scalar-relativistic Hartree-Fock predicts that an isolated neutral Zn–Kr atom pair (lowest electronic state found, head-on collision, by centre-of-mass energy) (remark: not checked against measurements) has a closest-approach distance at 1 eV of 2.587 Å, a closest-approach distance at 3 eV of 2.104 Å, a closest-approach distance at 10 eV of 1.676 Å, a closest-approach distance at 30 eV of 1.355 Å, a closest-approach distance at 100 eV of 1.044 Å and a closest-approach distance at 300 eV of 0.811 Å.

scalar-relativistic LDA predicts that an isolated neutral Mg–Cu atom pair (lowest electronic state found, head-on collision, by centre-of-mass energy) (remark: not checked against measurements) has a closest-approach distance at 1000 eV of 0.4391 Å and a closest-approach distance at 3000 eV of 0.2906 Å.